With r2SCAN, we obtain for ScRhGa [Pnma] a V/N of 16.8 Å3/atom. Calculations on CsScS2 [C2/c] with HSE06 yield a V/N of 37.4 Å3/atom.